{"compound": "Au5Pd4Sc", "space_group": "P-1, no. 2", "system": "(001) facet, 12.1 Å film", "method": "N12", "density of states within about 0.2 eV of the Fermi level [states/eV per atom]": 0.347}
{"compound": "CaYAuGe", "space_group": "F-43m", "method": "r2SCAN+SOC", "volume [Å³ per atom]": 23.1}
{"compound": "BaInPd", "space_group": "C2/m, no. 12", "method": "PET-OMat-S (machine-learned potential)", "formation energy [eV per atom]": -0.61}
{"compound": "MnGaGe", "space_group": "P4/nmm", "system": "Sn substituting for Ga, 1 in 8", "method": "r2SCAN+rVV10", "density of states within about 0.4 eV of the Fermi level [states/eV per atom]": 0.442, "spin polarisation near the Fermi level [%]": -26.57, "largest spin moment on one atom [μB]": 3.439}
{"compound": "Br4Cl2IrK2", "space_group": "C2/m, no. 12", "method": "GGA-PBEsol", "net magnetic moment [μB per atom]": 0.10}
{"compound": "Ge2NbSi4W2", "space_group": "I4mm, no. 107", "system": "(110) facet, 6.9 Å film", "method": "r2SCAN+SOC", "density of states within about 0.2 eV of the Fermi level [states/eV per atom]": 0.622}
{"compound": "CuNiPd", "space_group": "I4mm, no. 107", "system": "(110) facet, 5.6 Å film", "method": "HSE", "remark": "doubtful: the cells may be in different spin or electronic states, so their differences needn't come from the stated change", "density of states within about 0.2 eV of the Fermi level [states/eV per atom]": 0.232, "spin polarisation near the Fermi level [%]": -10.37, "largest spin moment on one atom [μB]": 1.035}
{"compound": "Hf3S4Se6Ti2", "space_group": "Cm, no. 8", "system": "two-dimensional structure, 1 layer", "method": "rVV10", "cleavage energy [J/m²]": 0.39}
{"compound": "F6GaTi", "space_group": "R-3, no. 148", "system": "tin incorporated on the titanium sublattice (SnTi), 1 in 4", "method": "GGA-PBEsol", "substitution energy [eV]": 3.14}
{"compound": "BiBr6CsLi2", "space_group": "R-3, no. 148", "system": "germanium incorporated on the bismuth sublattice (GeBi), 1 in 4", "method": "PET-OMat-S (machine-learned potential)", "substitution energy [eV]": 1.30}
{"compound": "La2MgO6V", "space_group": "R-3, no. 148", "system": "neutral vanadium-on-lanthanum antisite, 30-atom cell", "method": "HSE", "calculated gap between filled and empty levels [eV]": 2.416, "net spin moment of the cell [μB]": 5, "largest spin moment on one atom [μB]": 1.875}
{"compound": "Zr2CuSi4", "space_group": "Cmcm", "system": "(001) surface, 7.3 Å film", "method": "r²SCAN", "work function [eV]": 4.34}
{"compound": "Hf2IrSi2", "space_group": "P4/mbm, no. 127", "system": "(100) facet, 12.4 Å film", "method": "rev-vdW-DF2", "density of states within about 0.2 eV of the Fermi level [states/eV per atom]": 0.344}
{"compound": "HfS2Se2Zr", "space_group": "P2/m, no. 10", "system": "phosphorus incorporated on the selenium sublattice (PSe) (next to 3 Zr), 1 in 8", "method": "r2SCAN+rVV10", "calculated widest gap near the Fermi level [eV]": 0.440, "calculated gap between filled and empty levels [eV]": 0.000}
{"compound": "O6Pb2SnTi", "space_group": "R3, no. 146", "system": "indium incorporated on the lead sublattice (InPb) (site 2 of 2), 1 in 8", "method": "r²SCAN", "remark": "doubtful: a label or description may not fit the structure that was computed", "mean distance from the doped site to its 3 nearest neighbours [Å]": 2.084, "change in volume per atom [%]": -3.643}
{"compound": "Cu6Zn", "space_group": "R-3, no. 148", "method": "WC", "calculated band gap [eV]": 0.00}
{"compound": "AlIrLiNb", "space_group": "F-43m, no. 216", "method": "HISS", "calculated band gap [eV]": 0.96}
{"compound": "Ti2Ga", "space_group": "Cmcm", "system": "Hf substituting for Ti (next to 6 Ga and 6 Ti), 12.5% Hf", "method": "GGA-PBEsol", "density of states within about 0.4 eV of the Fermi level [states/eV per atom]": 0.992}
{"compound": "Al2TeSe", "space_group": "P3m1", "system": "Cd substituting for Al (site 2 of 4), 1 in 16", "method": "r2SCAN+D3(BJ)", "lattice constant a [Å]": 3.950, "lattice constant c [Å]": 16.47, "mean distance from the doped site to its 4 nearest neighbours [Å]": 2.650, "change in volume per atom [%]": -0.466}
{"compound": "RuZn2Zr3", "space_group": "P-3m1, no. 164", "method": "GGA-PBEsol", "volume [Å³ per atom]": 17.5}
{"compound": "HfO8Zr3", "space_group": "C222, no. 21", "system": "yttrium incorporated on the zirconium sublattice (YZr) (site 1 of 2), 1 in 12", "method": "r2SCAN+D3(BJ)-ATM", "net spin moment of the cell [μB]": 1, "largest spin moment on one atom [μB]": 0.102}
{"compound": "Hg2Mg3Se5", "space_group": "I-4m2, no. 119", "system": "(100) facet, 4.3 Å film", "method": "HSE", "surface energy [J/m²]": 0.28}
{"compound": "Cu2GeS2Te", "space_group": "Imm2, no. 44", "system": "(100) facet, 5.9 Å film", "method": "LDA", "remark": "doubtful: it includes the strain energy of another functional's geometry", "surface energy [J/m²]": 0.63}
{"compound": "MnO8Rh2Te", "space_group": "P2/m, no. 10", "system": "neutral oxygen vacancy (VO) (next to 1 Mn, 1 Rh and 1 Te), 24-atom cell, from the pure elements", "method": "r2SCAN+rVV10", "remark": "doubtful: it includes the strain energy of another functional's geometry", "formation energy [eV]": 2.58}
{"compound": "Cd2Mg2S3Te", "space_group": "P3m1, no. 156", "system": "(11-20) facet, 10.5 Å film", "method": "LDA", "remark": "doubtful: it includes the strain energy of another functional's geometry", "surface energy [J/m²]": 0.46}
{"compound": "Be6NiO8", "space_group": "Fm-3m, no. 225", "method": "r²SCAN", "mean electron effective mass [electron masses]": 0.88}
{"compound": "Mo12NbTaTi2", "space_group": "I4/mmm, no. 139", "method": "r²SCAN", "volume [Å³ per atom]": 15.9}
{"compound": "Ti3ZnAl2", "space_group": "P4/mmm", "system": "Pb substituting for Al, 1 in 18", "method": "GGA-PBEsol", "substitution energy [eV]": 1.12}
{"compound": "BaCaNSbSr", "space_group": "Pmmm, no. 47", "method": "r²SCAN", "density [g/cm³]": 4.702, "mean distance to the nearest neighbour [Å]": 2.779, "mean distance from Ca to its 2 nearest neighbours [Å]": 2.461, "mean distance from Ba to its 2 nearest neighbours [Å]": 2.724}
{"compound": "O5Ta2", "space_group": "Pmmn, no. 59", "system": "rhodium incorporated on the tantalum sublattice (RhTa), 12.5% Rh", "method": "PBEsol+SOC", "net spin moment of the cell [μB]": 1.99, "largest spin moment on one atom [μB]": 0.826, "largest orbital moment on one atom, in size [μB]": 0.015}
{"compound": "GaIn2P2Sb", "space_group": "Cm, no. 8", "system": "(010) facet, 4.2 Å film", "method": "HSE", "electron affinity [eV]": 3.36}
{"compound": "AuPt5V4", "space_group": "P4/mmm, no. 123", "system": "(110) facet, 7.6 Å film", "method": "r²SCAN", "work function [eV]": 4.93}